We ran a mean-field microkinetic model on optB88-vdW//rev-vdW-DF2 (worse than guessing on published processes) on thermal ALD of NiAl on Al/Ni-terminated NiAl(110) from Ni(iPr-amd)2, then Al(CH3)3 (doses: 10 Pa for 2 s then 100 Pa for 10 s, with 5 s purges, iPr-amd: N,N'-diisopropylacetamidinate) (remark: this model missed its lab check; the precursor already loosens a ligand as it lands; the model has no sink for the precursor's carbon, so any that stays limits growth; no growth of NiAl, with solid C favoured; that may be false, as this functional puts deposition too far uphill; the co-reactant alone keeps depositing its own metal) and found that its net Al growth per cycle (300 °C) is 0.49 atoms/nm², its net Ni growth per cycle (300 °C) is 0.027 atoms/nm², its net Al growth per cycle (400 °C) is 0.59 atoms/nm² and its net Ni growth per cycle (400 °C) is 0.00 atoms/nm². When thermal ALD of ZrAl3 on Al-terminated D023-ZrAl3(110) from Zr(CH3O)(MeCp)2(CH3), then AlI3, then H2 (doses: 10 Pa for 2 s then 100 Pa for 10 s then 100 Pa for 10 s, with 5 s purges) is calculated with a mean-field microkinetic model on r2SCAN+rVV10//rev-vdW-DF2 (worse than guessing on published processes) (remark: this model missed its lab check; the model has no sink for the precursor's carbon, so any that stays limits growth; saturation is unsure, as dense layers rebuild the surface; no growth of ZrAl3, with solid ZrC favoured; that may be false, as this functional puts deposition too far uphill), the net Al growth per cycle (400 °C) is -0.38 atoms/nm² and the net Zr growth per cycle (400 °C) is -0.13 atoms/nm². When thermal atomic layer deposition of Ni₂Al₃ from Ni(PF₃)₄, followed by Al(CH₃)₂Cl and then H₂, on the Al-terminated Ni₂Al₃(101̄1) surface (doses: 10 Pa for 2 s then 100 Pa for 10 s then 100 Pa for 10 s, with 5 s purges) is calculated with a mean-field microkinetic model on optB88-vdW//rev-vdW-DF2 (worse than guessing on published processes) (remark: this model missed its lab check; saturation is unsure, as dense layers rebuild the surface; no growth of Ni2Al3, with solid C favoured; that may be false, as this functional puts deposition too far uphill), the net Al growth per cycle (200 °C) is 0.00 atoms/nm², the net Ni growth per cycle (200 °C) is 0.00 atoms/nm², the net Al growth per cycle (300 °C) is 0.00 atoms/nm² and the net Ni growth per cycle (300 °C) is 0.00 atoms/nm². We ran a mean-field microkinetic model on r2SCAN+rVV10//rev-vdW-DF2 (worse than guessing on published processes) on thermal ALD of CuAl2 on Al/Cu-terminated θ-CuAl2(101) from [Cu(Me-amd)]2, then Al(CH3)2Cl, then H2 (doses: 10 Pa for 2 s then 100 Pa for 10 s then 100 Pa for 10 s, with 5 s purges, Me-amd: N,N'-dimethylacetamidinate) (remark: this model missed its lab check; growth from the precursor alone may be false; the precursor already loosens a ligand as it lands; the model has no sink for the precursor's carbon, so any that stays limits growth; saturation is unsure, as dense layers rebuild the surface; the cycles deposit an excess of the co-reactant's metal, off the film's composition, with solid AlN favoured; the co-reactant alone keeps depositing its own metal) and found that its net Al growth per cycle (400 °C) is 81 atoms/nm² and its net Cu growth per cycle (400 °C) is 3.3 atoms/nm². We ran a mean-field microkinetic model on optB88-vdW//rev-vdW-DF2 (worse than guessing on published processes) on thermal ALD of Al3Ti on Al-terminated Al3Ti(110) from TiCpCl3, then AlH3(N(CH3)3) (doses: 10 Pa for 2 s then 100 Pa for 10 s, with 5 s purges) (remark: this model missed its lab check; the model has no sink for the precursor's carbon, so any that stays limits growth; the cycles deposit an excess of the co-reactant's metal, with solid Al4C3 favoured; the co-reactant alone keeps depositing its own metal; not yet steady) and found that its net Al growth per cycle (400 °C) is 1.1e+07 atoms/nm² and its net Ti growth per cycle (400 °C) is 0.028 atoms/nm². We ran a mean-field microkinetic model on RPBE//rev-vdW-DF2 (worse than guessing on published processes) on thermal ALD of CuAl on Al/Cu-terminated η2-CuAl(001) (axes b < c < a) from [Cu(Me-amd)]2, then Al(CH3CH(CH2)CH3)3 (doses: 10 Pa for 2 s then 100 Pa for 10 s, with 5 s purges, Me-amd: N,N'-dimethylacetamidinate) (remark: this model missed its lab check; growth from the precursor alone may be false; the precursor already loosens a ligand as it lands; the model has no sink for the precursor's carbon, so any that stays limits growth; unlimited, CVD-like growth from an endless supply of gas, off the film's composition, with solid C favoured) and found that its net Al growth per cycle (300 °C) is 0.00 atoms/nm², its net Cu growth per cycle (300 °C) is 4.6 atoms/nm², its net Al growth per cycle (400 °C) is 0.00 atoms/nm² and its net Cu growth per cycle (400 °C) is 220 atoms/nm². We ran a mean-field microkinetic model on optB88-vdW//rev-vdW-DF2 (worse than guessing on published processes) on thermal ALD of RuAl on Al-terminated RuAl(100) from Ru(acac)2(CO)2, then AlCl3, then H2 (doses: 10 Pa for 2 s then 100 Pa for 10 s then 100 Pa for 10 s, with 5 s purges, acac: acetylacetonate) (remark: this model missed its lab check; the precursor already loosens a ligand as it lands; the model has no sink for the precursor's carbon, so any that stays limits growth; saturation is unsure, as dense layers rebuild the surface; no growth of RuAl, with solid Al2O3 favoured; that may be false, as this functional puts deposition too far uphill; not yet steady) and found that its net Al growth per cycle (400 °C) is 0.0071 atoms/nm² and its net Ru growth per cycle (400 °C) is 0.0083 atoms/nm². We ran a mean-field microkinetic model on r2SCAN+rVV10//rev-vdW-DF2 (worse than guessing on published processes) on thermal ALD of RhAl on Al/Rh-terminated RhAl(110) from Rh(Me-amd)(CO)2, then AlI3, then H2 (doses: 10 Pa for 2 s then 100 Pa for 10 s then 100 Pa for 10 s, with 5 s purges, Me-amd: N,N'-dimethylacetamidinate) (remark: this model missed its lab check; growth from the precursor alone may be false; the precursor already loosens a ligand as it lands; the model has no sink for the precursor's carbon, so any that stays limits growth; unlimited, CVD-like growth from an endless supply of gas, off the film's composition, with solid Al2O3 favoured) and found that its net Al growth per cycle (100 °C) is 0.00 atoms/nm², its net Rh growth per cycle (100 °C) is 1.2 atoms/nm², its net Al growth per cycle (200 °C) is 2.0 atoms/nm² and its net Rh growth per cycle (200 °C) is 360 atoms/nm².